{"formula": "free-standing slab model of the (110) surface of polar orthorhombic Pmn2_1 HfO2 containing 8 cation layers", "case": "indexed on a 3.4 × 5.1 × 3.8 Å cell, bare", "xc": "r²SCAN+rVV10", "remark": "not checked against measurements; the k-mesh can miss a band edge", "depth of the bulk conduction band minimum below the mean vacuum level of the two faces [eV]": 2.91}